We ran rev-vdW-DF2 on an adatom of N on free-standing monolayer 2H-WS2 and found that its most stable charge with Fermi level in mid gap is 0.00 e.
When an adatom of O on free-standing monolayer WSe2 (2H) under 2% biaxial compression is calculated with rev-vdW-DF2, the most stable charge with Fermi level in mid gap is 0.00 e.
When 4% biaxially tensile-strained free-standing ML 2H-MoS2 containing one Cl_S defect is calculated with dielectric-dependent range-separated hybrid r²SCAN, the most stable charge with Fermi level in mid gap is 1 e, the highest stable charge is 1 e and the lowest stable charge is 0.00 e.